Calculated properties

Ge4Si3 (space group I-4m2, tetragonal), neutral hydrogen interstitial defect, Si-rich environment, 28 atoms per supercell by rev-vdW-DF2 (remark: doubtful: it includes the strain energy of another functional's geometry) → formation energy E_f 1.65 eV
YSc6InN8 (space group C2/m), neutral N vacancy (next to 5 Sc and 1 Y), 32-atom cell, from the pure elements by r2SCAN+SOC (remark: doubtful: it includes the strain energy of another functional's geometry) → formation energy E_f 4.09 eV
In7GaP7Sb (space group Cm, monoclinic), neutral native indium interstitial, 32-atom cell, μi = μi(pure element) by LDA (remark: doubtful: it includes the strain energy of another functional's geometry) → formation energy E_f 2.55 eV
Mg2Y3Ag (space group P4/mmm), neutral Mg-on-Y antisite (14-fold site), 24-atom cell, from the pure elements by PBEsol → formation energy E_f 0.23 eV
Ba5InSi2 (space group I4/mcm, tetragonal), neutral silicon vacancy, 32-atom cell, μi = μi(pure element) by MS1 (remark: doubtful: it includes the strain energy of another functional's geometry) → formation energy E_f 1.24 eV
Ba2Au3Cu (space group Fmmm, orthorhombic), neutral copper-on-gold antisite defect (site 1 of 2), 36-atom cell, μi = μi(pure element) by MACE-MPA-0 (machine-learned potential) → formation energy E_f 1.10 eV
Ti2Co2Cu2GaAl (space group P-4m2, tetragonal), neutral gallium-on-copper antisite defect, 32-atom cell, μi = μi(pure element) by PET-OMat-S (machine-learned potential) → formation energy E_f 0.00 eV
HfZrTi3N5 (space group I4mm), neutral Ti-on-Hf antisite, 50-atom cell, from the pure elements by r2SCAN (remark: doubtful) → formation energy E_f -0.07 eV